First-principles data

## CaMnP2 [Amm2]
r²SCAN results
formation enthalpy: -0.95 eV atom⁻¹

## KCu3O2 [P-3m1]
HSE06 results
computed band gap: 2.70 eV

## Tl4Ca3F12 [R-3m]
r²SCAN results
magnetization M: 0.00 μB/atom

## orthorhombic LuFeO3 [Pnma, No. 62]
r2SCANh results
formation enthalpy: -2.87 eV atom⁻¹

## La3FeO6 [Cmc2_1, No. 36]
PBEsol+DMFT at 600 K, paramagnetic results
max. local √⟨m_z²⟩ (DMFT): 4.68 Bohr magnetons
largest dynamically screened local magnetic moment along a single axis in the paramagnetic phase (DMFT): 4.6 Bohr magnetons
PM-phase electronic gap within DMFT: 3.9 eV

## Tl2PdSe2 [Pbam, No. 55]
r2SCAN+rVV10 results
bulk elastic modulus: 44 GPa

## Ta3Re2Ir [P-3m1]
GGA-PBE results
formation enthalpy: -0.35 eV atom⁻¹

## Fr3CrF5 [P4/mbm, No. 127]
r2SCAN+U results
mean atomic volume: 23.2 Å³ per atom